Computed values

At the transition-state theory on r²SCAN-D4//PBE0-D3(BJ) level, the gas-phase reaction Si(vinyl)(NMe2)3 → SiH(NMe2)3 + C2H2 (remark: not checked against measurements) shows a log10 of the first-order rate coefficient at the high-pressure limit, in s⁻¹, at 200 °C of -25.0, a log10 of the first-order rate coefficient at the high-pressure limit, in s⁻¹, at 300 °C of -18.2 and a log10 of the first-order rate coefficient at the high-pressure limit, in s⁻¹, at 400 °C of -13.5.

At the transition-state theory on ωB97M-V//PBE0-D3(BJ) level, the gas-phase reaction Ti(NMe2)(OMe)3 → TiH(OMe)3 + MeN=CH2 (remark: not checked against measurements) shows a log10 of the first-order rate coefficient at the high-pressure limit, in s⁻¹, at 200 °C of -8.2, a log10 of the first-order rate coefficient at the high-pressure limit, in s⁻¹, at 300 °C of -4.5 and a log10 of the first-order rate coefficient at the high-pressure limit, in s⁻¹, at 400 °C of -1.9.

At the transition-state theory on ωB97M(2)//PBE0-D3(BJ) level, the gas-phase reaction Si(iBu)(NMe2)3 → SiH(NMe2)3 + Me2C=CH2 (remark: not checked against measurements) shows a log10 of the first-order rate coefficient at the high-pressure limit, in s⁻¹, at 200 °C of -22.3, a log10 of the first-order rate coefficient at the high-pressure limit, in s⁻¹, at 300 °C of -16.1 and a log10 of the first-order rate coefficient at the high-pressure limit, in s⁻¹, at 400 °C of -11.7.

According to transition-state theory on r²SCAN-D4//PBE0-D3(BJ), the gas-phase reaction Hf(OiPr)4 → HfH(OiPr)3 + Me2CO (remark: not checked against measurements; the saddle lies below the separated products) has a log10 of the first-order rate coefficient at the high-pressure limit, in s⁻¹, at 200 °C of -7.2, a log10 of the first-order rate coefficient at the high-pressure limit, in s⁻¹, at 300 °C of -3.7 and a log10 of the first-order rate coefficient at the high-pressure limit, in s⁻¹, at 400 °C of -1.2.

At the transition-state theory on PBE0-D3(BJ) level, the gas-phase reaction Hf(iBu)Cl3 → HfHCl3 + Me2C=CH2 (remark: not checked against measurements; the saddle lies below the separated products) shows a log10 of the first-order rate coefficient at the high-pressure limit, in s⁻¹, at 200 °C of 1.3, a log10 of the first-order rate coefficient at the high-pressure limit, in s⁻¹, at 300 °C of 3.4 and a log10 of the first-order rate coefficient at the high-pressure limit, in s⁻¹, at 400 °C of 4.9.

At the transition-state theory on r²SCAN-D4//PBE0-D3(BJ) level, the gas-phase reaction Sc(OiPr)3 → Sc(OH)(OiPr)2 + propene (remark: not checked against measurements) shows a log10 of the first-order rate coefficient at the high-pressure limit, in s⁻¹, at 200 °C of -15.3, a log10 of the first-order rate coefficient at the high-pressure limit, in s⁻¹, at 300 °C of -10.3 and a log10 of the first-order rate coefficient at the high-pressure limit, in s⁻¹, at 400 °C of -6.8.

At the transition-state theory on r²SCAN-D4//PBE0-D3(BJ) level, the gas-phase reaction BiH2(OiPr) → BiH3 + Me2CO (remark: not checked against measurements) shows a log10 of the first-order rate coefficient at the high-pressure limit, in s⁻¹, at 200 °C of -7.1, a log10 of the first-order rate coefficient at the high-pressure limit, in s⁻¹, at 300 °C of -3.5 and a log10 of the first-order rate coefficient at the high-pressure limit, in s⁻¹, at 400 °C of -1.0.

At the transition-state theory on PBE0-D3(BJ) level, the gas-phase reaction BMe2(nBu) → BHMe2 + C4H8 (C4H8: 1-butene) (remark: not checked against measurements; the saddle lies below the separated products) shows a log10 of the first-order rate coefficient at the high-pressure limit, in s⁻¹, at 200 °C of -3.1, a log10 of the first-order rate coefficient at the high-pressure limit, in s⁻¹, at 300 °C of -0.3 and a log10 of the first-order rate coefficient at the high-pressure limit, in s⁻¹, at 400 °C of 1.6.

At the transition-state theory on ωB97M(2)//PBE0-D3(BJ) level, the gas-phase reaction Sn(OMe)2 → SnH(OMe) + HCHO (remark: not checked against measurements; the saddle lies below the separated products) shows a log10 of the first-order rate coefficient at the high-pressure limit, in s⁻¹, at 200 °C of -3.3, a log10 of the first-order rate coefficient at the high-pressure limit, in s⁻¹, at 300 °C of -0.3 and a log10 of the first-order rate coefficient at the high-pressure limit, in s⁻¹, at 400 °C of 1.8.

At the transition-state theory on r²SCAN-D4//PBE0-D3(BJ) level, the gas-phase reaction Sn(OEt)4 → Sn(OH)(OEt)3 + C2H4 (remark: not checked against measurements) shows a log10 of the first-order rate coefficient at the high-pressure limit, in s⁻¹, at 200 °C of -12.0, a log10 of the first-order rate coefficient at the high-pressure limit, in s⁻¹, at 300 °C of -7.4 and a log10 of the first-order rate coefficient at the high-pressure limit, in s⁻¹, at 400 °C of -4.1.

According to transition-state theory on PBE0-D3(BJ), the gas-phase reaction ZnH(NEtMe) → ZnH2 + MeN=CHMe (remark: not checked against measurements) has a log10 of the first-order rate coefficient at the high-pressure limit, in s⁻¹, at 200 °C of -4.7, a log10 of the first-order rate coefficient at the high-pressure limit, in s⁻¹, at 300 °C of -1.5 and a log10 of the first-order rate coefficient at the high-pressure limit, in s⁻¹, at 400 °C of 0.8.

According to transition-state theory on PBE0-D3(BJ), the gas-phase reaction Si(iPr)(OMe)3 → SiH(OMe)3 + propene (remark: not checked against measurements) has a log10 of the first-order rate coefficient at the high-pressure limit, in s⁻¹, at 200 °C of -24.9, a log10 of the first-order rate coefficient at the high-pressure limit, in s⁻¹, at 300 °C of -18.3 and a log10 of the first-order rate coefficient at the high-pressure limit, in s⁻¹, at 400 °C of -13.7.

At the transition-state theory on CCSD(T)//PBE0-D3(BJ) level, the gas-phase reaction AlMe2(nBu) → AlHMe2 + C4H8 (C4H8: 1-butene) (remark: not checked against measurements) shows a log10 of the first-order rate coefficient at the high-pressure limit, in s⁻¹, at 200 °C of -0.7, a log10 of the first-order rate coefficient at the high-pressure limit, in s⁻¹, at 300 °C of 1.7 and a log10 of the first-order rate coefficient at the high-pressure limit, in s⁻¹, at 400 °C of 3.5.

At the transition-state theory on ωB97M(2)//PBE0-D3(BJ) level, the gas-phase reaction TaF4(NEt2) → TaHF4 + EtN=CHMe (remark: not checked against measurements; the saddle lies below the separated products) shows a log10 of the first-order rate coefficient at the high-pressure limit, in s⁻¹, at 200 °C of -6.0, a log10 of the first-order rate coefficient at the high-pressure limit, in s⁻¹, at 300 °C of -2.6 and a log10 of the first-order rate coefficient at the high-pressure limit, in s⁻¹, at 400 °C of -0.2.

According to transition-state theory on CCSD(T)//PBE0-D3(BJ), the gas-phase reaction Si(NMe2)3(OEt) → Si(NMe2)3(OH) + C2H4 (remark: not checked against measurements) has a log10 of the first-order rate coefficient at the high-pressure limit, in s⁻¹, at 200 °C of -16.6, a log10 of the first-order rate coefficient at the high-pressure limit, in s⁻¹, at 300 °C of -11.3 and a log10 of the first-order rate coefficient at the high-pressure limit, in s⁻¹, at 400 °C of -7.6.

According to transition-state theory on r²SCAN-D4//PBE0-D3(BJ), the gas-phase reaction VO(OiPr)3 → V(O)H(OiPr)2 + Me2CO (remark: not checked against measurements) has a log10 of the first-order rate coefficient at the high-pressure limit, in s⁻¹, at 200 °C of -8.0, a log10 of the first-order rate coefficient at the high-pressure limit, in s⁻¹, at 300 °C of -4.0 and a log10 of the first-order rate coefficient at the high-pressure limit, in s⁻¹, at 400 °C of -1.3.

At the transition-state theory on ωB97M-V//PBE0-D3(BJ) level, the gas-phase reaction Zr(NMe2)(OMe)3 → ZrH(OMe)3 + MeN=CH2 (remark: not checked against measurements; the saddle lies below the separated products) shows a log10 of the first-order rate coefficient at the high-pressure limit, in s⁻¹, at 200 °C of -6.3, a log10 of the first-order rate coefficient at the high-pressure limit, in s⁻¹, at 300 °C of -2.9 and a log10 of the first-order rate coefficient at the high-pressure limit, in s⁻¹, at 400 °C of -0.6.

According to transition-state theory on ωB97M-V//PBE0-D3(BJ), the gas-phase reaction Mo(OtBu)6 → Mo(OH)(OtBu)5 + Me2C=CH2 (remark: not checked against measurements) has a log10 of the first-order rate coefficient at the high-pressure limit, in s⁻¹, at 200 °C of -7.1, a log10 of the first-order rate coefficient at the high-pressure limit, in s⁻¹, at 300 °C of -3.5 and a log10 of the first-order rate coefficient at the high-pressure limit, in s⁻¹, at 400 °C of -1.0.

At the transition-state theory on ωB97M(2)//PBE0-D3(BJ) level, the gas-phase reaction SiCl3(NHiPr) → SiHCl3 + HN=CMe2 (remark: not checked against measurements) shows a log10 of the first-order rate coefficient at the high-pressure limit, in s⁻¹, at 200 °C of -19.1, a log10 of the first-order rate coefficient at the high-pressure limit, in s⁻¹, at 300 °C of -13.5 and a log10 of the first-order rate coefficient at the high-pressure limit, in s⁻¹, at 400 °C of -9.5.

According to transition-state theory on r²SCAN-D4//PBE0-D3(BJ), the gas-phase reaction BMe2(vinyl) → BHMe2 + C2H2 (remark: not checked against measurements) has a log10 of the first-order rate coefficient at the high-pressure limit, in s⁻¹, at 200 °C of -11.5, a log10 of the first-order rate coefficient at the high-pressure limit, in s⁻¹, at 300 °C of -7.2 and a log10 of the first-order rate coefficient at the high-pressure limit, in s⁻¹, at 400 °C of -4.1.

At the transition-state theory on PBE0-D3(BJ) level, the gas-phase reaction Y(NMe2)3 → YH(NMe2)2 + MeN=CH2 (remark: not checked against measurements; the saddle lies below the separated products) shows a log10 of the first-order rate coefficient at the high-pressure limit, in s⁻¹, at 200 °C of -2.9, a log10 of the first-order rate coefficient at the high-pressure limit, in s⁻¹, at 300 °C of 1.0 and a log10 of the first-order rate coefficient at the high-pressure limit, in s⁻¹, at 400 °C of 3.6.

According to transition-state theory on ωB97M(2)//PBE0-D3(BJ), the gas-phase reaction AlH2(NMe2) → AlH3 + MeN=CH2 (remark: not checked against measurements; the saddle lies below the separated products) has a log10 of the first-order rate coefficient at the high-pressure limit, in s⁻¹, at 200 °C of -4.9, a log10 of the first-order rate coefficient at the high-pressure limit, in s⁻¹, at 300 °C of -1.7 and a log10 of the first-order rate coefficient at the high-pressure limit, in s⁻¹, at 400 °C of 0.6.

According to transition-state theory on ωB97M(2)//PBE0-D3(BJ), the gas-phase reaction GeCl3(NHiPr) → GeHCl3 + HN=CMe2 (remark: not checked against measurements) has a log10 of the first-order rate coefficient at the high-pressure limit, in s⁻¹, at 200 °C of -17.3, a log10 of the first-order rate coefficient at the high-pressure limit, in s⁻¹, at 300 °C of -12.0 and a log10 of the first-order rate coefficient at the high-pressure limit, in s⁻¹, at 400 °C of -8.2.

According to transition-state theory on PBE0-D3(BJ), the gas-phase reaction Sn(iBu)Cl3 → SnHCl3 + Me2C=CH2 (remark: not checked against measurements) has a log10 of the first-order rate coefficient at the high-pressure limit, in s⁻¹, at 200 °C of -15.8, a log10 of the first-order rate coefficient at the high-pressure limit, in s⁻¹, at 300 °C of -10.8 and a log10 of the first-order rate coefficient at the high-pressure limit, in s⁻¹, at 400 °C of -7.2.

At the transition-state theory on ωB97M(2)//PBE0-D3(BJ) level, the gas-phase reaction AsH2(OH) → AsH + H2O (remark: not checked against measurements; the products need a change of spin) shows a log10 of the first-order rate coefficient at the high-pressure limit, in s⁻¹, at 200 °C of -11.0, a log10 of the first-order rate coefficient at the high-pressure limit, in s⁻¹, at 300 °C of -6.7 and a log10 of the first-order rate coefficient at the high-pressure limit, in s⁻¹, at 400 °C of -3.6.

According to transition-state theory on r²SCAN-D4//PBE0-D3(BJ), the gas-phase reaction Hf(NMe2)3(OEt) → HfH(NMe2)3 + MeCHO (remark: not checked against measurements; the saddle lies below the separated products; a lower saddle may have been missed) has a log10 of the first-order rate coefficient at the high-pressure limit, in s⁻¹, at 200 °C of -10.9, a log10 of the first-order rate coefficient at the high-pressure limit, in s⁻¹, at 300 °C of -6.7 and a log10 of the first-order rate coefficient at the high-pressure limit, in s⁻¹, at 400 °C of -3.8.

At the transition-state theory on PBE0-D3(BJ) level, the gas-phase reaction SnEtCl3 → SnHCl3 + C2H4 (remark: not checked against measurements) shows a log10 of the first-order rate coefficient at the high-pressure limit, in s⁻¹, at 200 °C of -21.9, a log10 of the first-order rate coefficient at the high-pressure limit, in s⁻¹, at 300 °C of -15.8 and a log10 of the first-order rate coefficient at the high-pressure limit, in s⁻¹, at 400 °C of -11.5.

At the transition-state theory on ωB97M(2)//PBE0-D3(BJ) level, the gas-phase reaction TeH(OEt) → TeH2 + MeCHO (remark: not checked against measurements) shows a log10 of the first-order rate coefficient at the high-pressure limit, in s⁻¹, at 200 °C of -15.6, a log10 of the first-order rate coefficient at the high-pressure limit, in s⁻¹, at 300 °C of -10.5 and a log10 of the first-order rate coefficient at the high-pressure limit, in s⁻¹, at 400 °C of -6.9.

At the transition-state theory on ωB97M(2)//PBE0-D3(BJ) level, the gas-phase reaction Mg(NMe2)2 → MgH(NMe2) + MeN=CH2 (remark: not checked against measurements; the saddle lies below the separated products) shows a log10 of the first-order rate coefficient at the high-pressure limit, in s⁻¹, at 200 °C of -0.5, a log10 of the first-order rate coefficient at the high-pressure limit, in s⁻¹, at 300 °C of 2.0 and a log10 of the first-order rate coefficient at the high-pressure limit, in s⁻¹, at 400 °C of 3.8.

According to transition-state theory on ωB97M-V//PBE0-D3(BJ), the gas-phase reaction BiH2(NiPr2) → BiH3 + iPrN=CMe2 (remark: not checked against measurements) has a log10 of the first-order rate coefficient at the high-pressure limit, in s⁻¹, at 200 °C of -12.8, a log10 of the first-order rate coefficient at the high-pressure limit, in s⁻¹, at 300 °C of -8.2 and a log10 of the first-order rate coefficient at the high-pressure limit, in s⁻¹, at 400 °C of -5.0.

At the transition-state theory on CCSD(T)//PBE0-D3(BJ) level, the gas-phase reaction SiMe3(vinyl) → SiHMe3 + C2H2 (remark: not checked against measurements) shows a log10 of the first-order rate coefficient at the high-pressure limit, in s⁻¹, at 200 °C of -27.5, a log10 of the first-order rate coefficient at the high-pressure limit, in s⁻¹, at 300 °C of -20.3 and a log10 of the first-order rate coefficient at the high-pressure limit, in s⁻¹, at 400 °C of -15.3.

According to transition-state theory on ωB97M-V//PBE0-D3(BJ), the gas-phase reaction AlH2(NMe2) → AlH + HNMe2 (remark: not checked against measurements; the program warned about an electronic state) has a log10 of the first-order rate coefficient at the high-pressure limit, in s⁻¹, at 200 °C of -18.1, a log10 of the first-order rate coefficient at the high-pressure limit, in s⁻¹, at 300 °C of -12.5 and a log10 of the first-order rate coefficient at the high-pressure limit, in s⁻¹, at 400 °C of -8.6.